Simulation summary

a learned potential, quasi-harmonic to first order, on a structure that the potential relaxed and DFT didn't predicts that calciotantite (CaTa4O11) has a coefficient of linear thermal expansion parallel to c at 300 K (machine learning force field) of -2.5 10⁻⁶/K. DFT (r2SCAN) gives TiTa2Nb3Sn2 (space group C2, monoclinic) a formation energy per atom of -0.2 eV/atom. r²SCAN+rVV10 gives Bi2Ta3Te5 (space group I-43m, cubic) a K0 of 102 GPa. r²SCAN+rVV10 gives SrSnSe2 (space group C2/c, monoclinic) a formation energy per atom of -1.4 eV/atom. r²SCAN+rVV10 predicts that Cd2GeSiAs4 (space group I-4, tetragonal) has a lattice thermal conductivity along the most conductive direction at 300 K (BTE, r2SCAN) of 7.11 W/m·K. hybrid DFT (HSE06) predicts that TlCuCd2Sb2S6 (space group I-42m, tetragonal) has a computed Eg^dir of 2.25 eV. Meep, on r²SCAN with the gap of HSE06 predicts that SrMg2P2 (space group P-3m1, trigonal) has a wire-grid extinction ratio (ER) at λ = 248 nm of 44.0 dB and a wire-grid transmission for the passed polarisation at 248 nm of 39 %. hybrid DFT (HSE06) gives Ag2Cr3Hf4Si3O24 (space group C2, monoclinic) a computed band gap Eg of 2.2 eV. hybrid DFT (HSE06) gives (NF3)(CF4) (space group Cm, monoclinic) a computed Eg^dir of 9.42 eV. r²SCAN+U gives TiTaV2O5N (space group P1, triclinic) a magnetic moment of 0.0 Bohr magnetons per atom. DFT (r2SCAN) gives ScIrGa (space group Cmcm, orthorhombic) a magnetic moment of 0.0 Bohr magnetons per atom. hybrid DFT (HSE06) predicts that Y7ScO12 (space group R-3) (temperature: 300) has a phonon thermal conductivity along c at 300 K from Boltzmann transport calculations with the HSE06 hybrid functional of 11.10 W/m·K.